Computed values

According to r2SCAN+SOC, a neutral La vacancy in LaRhAl5 [P4/mmm] (28 atoms/cell) has a DOS within ~0.4 eV of EF of 0.337 states/eV per atom.

At the PET-OMAD-S (machine-learned potential) level, Ge7C [P-43m] shows a mean atomic volume of 19.6 A^3/atom.

At the r2SCAN level, a NbNi3(0001) slab [P63/mmc] (t_film = 8.5 Å) shows a workfunction of 4.86 eV.

According to r2SCAN+rVV10, the (010) surface of Zr2CoSi [Pmc21] (15.9 Å film) has a workfunction of 3.83 eV.

At the r2SCAN level, a Ti4MoIr3(100) slab [I4/mmm] (t_film = 8.8 Å) shows a DOS within ~0.2 eV of EF of 0.626 states/eV per atom.

At the HISS level, a neutral Se vacancy (site 3 of 3) in ordered ZnS0.25Se0.75 [Cm] (32 atoms/cell) shows a calculated largest Eg near the Fermi energy of 3.107 eV and a calculated occupied-unoccupied gap of 3.107 eV.

At the PBEsol level, a neutral Y vacancy in yttrium nickelate [R-3c] (40 atoms/cell) (remark: doubtful) shows an electron spin polarization in an energy window around EF of 0.99 %.

According to LDA, a substitutional F impurity at the O site (3-fold site) in grattarolaite (Fe3PO7) (dopant: F, 14.3%) (remark: not the ground state) has a M_tot per cell of 14 Bohr magnetons and a largest on-site spin moment of 4.046 Bohr magnetons.

According to HSE06, a substitutional Br impurity at the Cl site in SrO6Cl2 [Fdd2] (site fraction 1/8) has a calculated largest Eg near the Fermi energy of 6.316 eV and a calculated occupied-unoccupied gap of 6.316 eV.

At the PBEsol level, a Ti6MnP2(10-10) slab [P-62m] (t_film = 5.9 Å) shows an E_surf of 2.12 J m-2.

At the BEEF-vdW level, a substitutional P impurity at the S site (next to 1 Hf and 2 Zr) in a sheet of HfZrTaS6 (site fraction 1/18) (remark: doubtful) shows a DOS within ~0.4 eV of EF of 0.327 states/eV per atom.

At the PBEsol level, a substitutional Co impurity at the Pt site (site 3 of 4) in Sc2Pt9Bi [P4/mmm] (site fraction 1/18) shows a DOS within ~0.4 eV of EF of 0.547 states/eV per atom, an electron spin polarization in an energy window around EF of -16.20 %, a M_tot per cell of 2.008 Bohr magnetons and a largest on-site spin moment of 1.518 Bohr magnetons.

At the r2SCAN level, a neutral N vacancy in SrLa2InN [P4/mmm] (30-atom cell, μi = μi(pure element)) shows an E_form of 3.47 eV.

At the r2SCAN+rVV10 level, the (010) surface of WAlO4 [Cmmm] (6.6 Å film) shows an E_surf of 1.14 J m-2.

At the r2SCAN level, the (100) surface of BaSnNb2O8 [C2/m] (4.5 Å film) shows an E_surf of 1.54 J m-2.

At the r2SCAN level, a neutral Zn vacancy (site 4 of 6) in MgZn6S7 [R3m] (42-atom cell, from the pure elements) shows an E_form of 4.69 eV.

At the BEEF-vdW level, a substitutional Zr impurity at the Ti site (14-fold site) in Ti4GeN2 [Cmcm] (site fraction 1/24) (remark: doubtful: it includes the strain energy of another functional's geometry) shows a substitution energy E_sub of 0.33 eV.

According to PET-OMat-S (machine-learned potential), Co5NiGa6 [Cmmm] has a formation energy from the elements of -0.28 eV per atom.

According to HSE06, an AgIn5(010) slab [Cmmm] (t_film = 13.1 Å) (remark: doubtful) has a DOS within ~0.2 eV of EF of 0.366 states/eV per atom.

At the HSE06 level, a substitutional S impurity at the Se site (3-fold site) in a sheet of Bi2Se2Te (dopant: S, 7.14%) shows a vertical height h between the lowest and highest atoms of 7.083 angstrom, a mean dopant-site bond length (CN = 3) of 2.737 angstrom and a per-atom area change ΔA/A0 of -0.272 %.

At the PBEsol level, Au substituting for Pd in BaPd2Cu3 [P6/mmm] (1 in 12) shows a substitution energy E_sub of -0.09 eV.

According to r2SCAN, Li4V4Os4SnPb3 [P-43m] has a hole effective mass (harmonic mean over directions) of 0.545 m0 and a ΔH_mix relative to LiVOsSn (F-43m) and LiVOsPb (F-43m) of -0.511 meV/atom.

At the AM05 level, MgAl2Se4 [I-42m] shows a formation energy from the elements of -0.94 eV per atom.

According to PBEsol, a neutral Al vacancy (site 1 of 2) in Ti5Cu3Al2 [P3m1] (40 atoms/cell) has a DOS within ~0.4 eV of EF of 0.923 states/eV per atom.

According to r2SCAN+rVV10, a Ge2C(110) slab [I41/amd] (t_film = 14.7 Å) has a DOS within ~0.2 eV of EF of 0.204 states/eV per atom.

According to HSE06, a substitutional Al impurity at the Ni site in LaRhNiP2 [Cmme] (site fraction 1/6) has a DOS within ~0.4 eV of EF of 0.430 states/eV per atom.

At the r2SCAN+D3(BJ) level, a Ca2SnS4(100) slab [Pbam] (t_film = 14.1 Å) shows an ionisation energy of 5.58 eV.

According to r2SCAN, a substitutional Pt impurity at the Sn site in L21 MnCo2Sn (site fraction 1/8) has a substitution energy E_sub of 0.03 eV.

At the r2SCAN level, a neutral Zr vacancy (next to 1 Hf, 12 Zn and 3 Zr) in HfZr2NbZn8 [Cm] (36-atom cell, μi = μi(pure element)) shows an E_form of 1.64 eV.

At the OFR2 level, Hf2NbAg [P4/mmm] shows a DOS within ~0.2 eV of EF of 1.000 states/eV per atom and an avg. Fermi velocity vF of 3.626 10⁵ m/s.

According to rVV10, As substituting for Te (next to 2 Mo and 1 V) in V2WMoTe8 [Pmm2] (1 in 16) has a DOS within ~0.4 eV of EF of 0.616 states/eV per atom, a M_tot per cell of 2.924 Bohr magnetons and a largest on-site spin moment of 0.743 Bohr magnetons.

At the HSE06 level, a neutral Mo antisite on the S site (site 5 of 8) in TaWMo2S8 [Pm] (24-atom cell, μi = μi(pure element)) (remark: doubtful: it includes the strain energy of another functional's geometry) shows an E_form of 4.44 eV.